formula, case, theory, remark, quadrupole coupling C_Q of ¹¹⁵In [MHz], field-gradient asymmetry η
In-Ga-O in the amorphous phase (In:Ga at. ratio 2:1), "In atom (bonded to 5 O; to 6 O without the defect; 2.44 Å from the defect) at an O vacancy (charge 0; the missing O was bonded to 4 In; nearest metals In at 1.7 Å, In at 1.9 Å, In at 2.3 Å, In at 2.4 Å and Ga at 3.5 Å)", DFT (r2SCAN), "such values missed their lab check, which had only other elements; a learned potential made the glass; it may ionize in a larger cell", 251, 0.52